Calculated properties

gas-phase dissociation Mo(MeCp)(NO) → Mo(MeCp) + NO; ωB97M-V//ωB97X-D3(BJ) (remark: not checked against measurements; a ground state's spin is unsure); bond dissociation energy at 0 K 3.22 eV
gas-phase dissociation nPrCHO → CH3CH2CH2CO + H, parent molecule: butanal; CCSD(T)//ωB97X-D3(BJ) (remark: not checked against measurements); bond dissociation energy at 0 K 3.77 eV
the gas-phase dissociation HfCp2Me → HfCp2 + CH3; ωB97M-V//ωB97X-D3(BJ) (remark: not checked against measurements; a ground state's spin is unsure); bond dissociation energy at 0 K 3.30 eV
dissociation of gaseous TiCl(NH₂)₂ into TiCl(NH₂) and NH₂; r2SCAN-D4//ωB97X-D3(BJ) (remark: not checked against measurements); bond dissociation energy at 0 K 4.00 eV
the gas-phase dissociation FSO3H → SO2(OH) + F, parent molecule: fluorosulfonic acid; ωB97M-V//ωB97X-D3(BJ) (remark: not checked against measurements); bond dissociation energy at 0 K 4.57 eV
gas-phase dissociation Zr(NCO)(OMe)3 → Zr(NCO)(OMe)2 + OCH3; ωB97M-V//ωB97X-D3(BJ) (remark: not checked against measurements); bond dissociation energy at 0 K 4.88 eV
the gas-phase dissociation AlMeCl → AlCl + CH3; CCSD(T)//ωB97X-D3(BJ) (remark: not checked against measurements); bond dissociation energy at 0 K 1.42 eV
gas-phase TaCl₂Br fragmenting into TaClBr and atomic chlorine; CCSD(T)//ωB97X-D3(BJ) (remark: not checked against measurements; a ground state's spin is unsure); bond dissociation energy at 0 K 4.66 eV
gas-phase dissociation ZrCl3(acac) → ZrCl2(acac) + Cl, acac: acetylacetonato; r2SCAN-D4//ωB97X-D3(BJ) (remark: not checked against measurements); bond dissociation energy at 0 K 4.11 eV
gas-phase dissociation LaCl3(SMe2) → LaCl3 + Me2S; ωB97M-V//ωB97X-D3(BJ) (remark: not checked against measurements); bond dissociation energy at 0 K 1.07 eV
gas-phase SF₂ fragmenting into SF and atomic fluorine; PBE0-D3(BJ)//ωB97X-D3(BJ) (remark: not checked against measurements); bond dissociation energy at 0 K 3.74 eV
gas-phase dissociation InMe2(SMe) → InMe2 + SMe; ωB97M-V//ωB97X-D3(BJ) (remark: not checked against measurements); bond dissociation energy at 0 K 3.14 eV
the gas-phase dissociation Me2NNH2 → CH3N(CH2)NH2 + H, parent molecule: 1,1-dimethylhydrazine; PBE0-D3(BJ)//ωB97X-D3(BJ) (remark: not checked against measurements); bond dissociation energy at 0 K 3.76 eV
gas-phase dissociation AlH2(nPr) → AlH2 + nPr; r2SCAN-D4//ωB97X-D3(BJ) (remark: not checked against measurements); bond dissociation energy at 0 K 2.97 eV
gas-phase dissociation ZrCp(OH)3 → ZrCp(OH)2 + OH; ωB97M-V//ωB97X-D3(BJ) (remark: not checked against measurements); bond dissociation energy at 0 K 5.04 eV
dissociation of gaseous Sb(CF₃)₃ into Sb(CF₃)₂ and CF₃; ωB97M-V//ωB97X-D3(BJ) (remark: not checked against measurements); bond dissociation energy at 0 K 2.37 eV